First-principles data

Calculations on a Ga dopant on a Sc site (Ga_Sc) (next to 3 As, 2 S and 1 Sb) in Sc6SbAs3S2 [P-1, no. 2] (1 in 18) with r2SCAN meta-GGA yield an a of 3.874 Å, a b lattice parameter of 7.792 Å, a cell length c of 8.634 Å, an average bond length at the dopant site (6 nearest neighbors) of 2.804 Å and a relative change in mean atomic volume of 0.779 %.